KHgTlTe (F-43m), I substituting for Te, 1 in 8 by r2SCAN → a 8.197 Å, average bond length at the dopant site (8 nearest neighbors) 3.653 Å, volumetric strain based on volume per atom 0.838 %
AuCa₂CuP₂ (No. 187) by r2SCAN → a 4.152 Å, unit-cell edge length c 7.915 Å
AsCaPt (No. 187), Sr at the Ca position, 12.5% Sr by r2SCAN (remark: doubtful: the k-mesh, or the interpolation on it, may be too coarse) → a 4.214 Å, unit-cell edge length c 4.255 Å, average bond length at the dopant site (12 nearest neighbors) 3.261 Å, volumetric strain based on volume per atom 2.011 %
GaLaSeTe (No. 6) by r2SCAN → a 6.143 Å, unit-cell parameter b 4.420 Å, unit-cell edge length c 8.105 Å, mass per unit volume 6.265 g/cm³, mean NN distance 2.831 Å, β (conventional cell) 90.45 deg
CuFe₃Pt₄ (No. 123) by PBEsol → a 2.702 Å, unit-cell edge length c 14.65 Å
ClHOSr (No. 186), Br at the Cl position, 1 in 8 by r2SCAN → a 4.157 Å, unit-cell edge length c 10.03 Å, average bond length at the dopant site (13 nearest neighbors) 3.220 Å, volumetric strain based on volume per atom 1.155 %
Cu₂SSe₂Si (No. 36) by HSE06 → a 11.52 Å, unit-cell parameter b 6.635 Å, unit-cell edge length c 6.222 Å, mass per unit volume 4.821 g/cm³, mean NN distance 2.248 Å, shortest nearest-neighbor distance 2.198 Å
Al₃Rh (No. 194) by r2SCAN → a 4.255 Å, unit-cell edge length c 7.744 Å, mass per unit volume 5.028 g/cm³, mean NN distance 2.502 Å, shortest nearest-neighbor distance 2.457 Å
CrRbSe₄Sn (No. 6) by r2SCAN → a 6.533 Å, unit-cell parameter b 3.851 Å, unit-cell edge length c 8.547 Å
Ba₂Ge₂OY₂ (No. 139) by r2SCAN → a 4.701 Å, unit-cell edge length c 17.49 Å, mass per unit volume 5.274 g/cm³, mean NN distance 2.763 Å, shortest nearest-neighbor distance 2.351 Å
hexagonal InGaO3 (P63/mmc), Be substituting for In, 1 in 6 by PBEsol → a 3.315 Å, unit-cell edge length c 11.90 Å, average bond length at the dopant site (6 nearest neighbors) 2.197 Å, volumetric strain based on volume per atom -1.451 %
Cl₆HgMnRb₂ (No. 139) by PBEsol (remark: not the ground state) → a 7.221 Å, unit-cell edge length c 10.20 Å
AuCu₅Pt₂ (No. 139), Zn at the Cu position (next to 8 Cu and 4 Pt), 1 in 20 by r2SCAN → a 5.452 Å, unit-cell edge length c 7.187 Å, average bond length at the dopant site (12 nearest neighbors) 2.680 Å, volumetric strain based on volume per atom 0.397 %
Au₄InSrZn (No. 119) by r2SCAN → a 7.160 Å, unit-cell edge length c 5.523 Å, mass per unit volume 12.38 g/cm³, mean NN distance 2.831 Å, shortest nearest-neighbor distance 2.761 Å
Ge₂Si₅Sn (No. 25), Ga at the Ge position (site 2 of 2), 1 in 8 by r2SCAN → a 3.987 Å, unit-cell parameter b 3.962 Å, unit-cell edge length c 11.34 Å, average bond length at the dopant site (4 nearest neighbors) 2.401 Å, volumetric strain based on volume per atom 0.092 %
B4PAs2Sb (Pmm2), N substituting for P, 1 in 8 by r2SCAN → a 3.398 Å, unit-cell parameter b 3.399 Å, unit-cell edge length c 9.671 Å, average bond length at the dopant site (4 nearest neighbors) 1.737 Å, volumetric strain based on volume per atom -1.488 %
Ni₃Sc₂Zn (No. 194) by r2SCAN → a 4.994 Å, unit-cell edge length c 7.805 Å
Nb2W3Si3C8 (P3m1), In substituting for Nb (site 1 of 2), 12.5% In by r2SCAN → a 3.163 Å, unit-cell edge length c 22.62 Å, average bond length at the dopant site (4 nearest neighbors) 2.185 Å, volumetric strain based on volume per atom 0.097 %
S₈TaV₂W (No. 187) by rVV10 → a 3.255 Å, unit-cell edge length c 24.43 Å
BiS₃Sc (No. 11) by HSE06 → a 6.389 Å, unit-cell parameter b 3.830 Å, unit-cell edge length c 11.21 Å
Nb₂ScSi₂ (No. 127) by r2SCAN → a 6.898 Å, unit-cell edge length c 3.455 Å, mass per unit volume 5.798 g/cm³, mean NN distance 2.579 Å, shortest nearest-neighbor distance 2.430 Å
orthorhombic perovskite strontium zirconium oxide (No. 62), Sc at the Sr position, 1 in 8 by r2SCAN → a 5.831 Å, unit-cell parameter b 8.150 Å, unit-cell edge length c 5.735 Å, average bond length at the dopant site (8 nearest neighbors) 2.476 Å, volumetric strain based on volume per atom -1.867 %
Al₂Au₇Cu (No. 139) by r2SCAN → a 4.179 Å, unit-cell edge length c 20.04 Å
NiTi₂Zn₅ (No. 139) by PBEsol → a 3.826 Å, unit-cell edge length c 14.88 Å, mass per unit volume 7.339 g/cm³, mean NN distance 2.605 Å, shortest nearest-neighbor distance 2.575 Å
N₄Nb₃Ta (No. 38) by r2SCAN → a 2.948 Å, unit-cell parameter b 5.758 Å, unit-cell edge length c 10.22 Å
Fe3Co2Pt7Ni2 (P4/mmm) by PBEsol → a 2.676 Å, unit-cell edge length c 25.62 Å
Co₈Nb₂TaTi (No. 156) by r2SCAN (remark: doubtful) → a 4.780 Å, unit-cell edge length c 7.773 Å
AlCu₃Pt₄ (No. 12) by r2SCAN → a 5.618 Å, unit-cell parameter b 5.615 Å, unit-cell edge length c 7.441 Å, mass per unit volume 15.24 g/cm³, mean NN distance 2.619 Å, β (conventional cell) 112.1 deg
hexagonal tantalum heminitride (No. 162), Ga at the Ta position, 5.56% Ga by r2SCAN → a 5.300 Å, unit-cell edge length c 4.918 Å, average bond length at the dopant site (3 nearest neighbors) 2.346 Å, volumetric strain based on volume per atom 0.092 %
CaGe₃S₄ (No. 6) by rVV10 → a 4.080 Å, unit-cell parameter b 3.890 Å, unit-cell edge length c 11.32 Å, β (conventional cell) 91.54 deg
AsCr₆Ga (No. 200), Si at the Ga position, 1 in 4 by r2SCAN → a 4.530 Å, average bond length at the dopant site (12 nearest neighbors) 2.505 Å, volumetric strain based on volume per atom -0.580 %
Cu3NbS2Te2 (Cmm2), P substituting for S, 1 in 8 by r2SCAN → a 7.960 Å, unit-cell parameter b 8.285 Å, unit-cell edge length c 5.700 Å, average bond length at the dopant site (4 nearest neighbors) 2.321 Å, volumetric strain based on volume per atom 0.059 %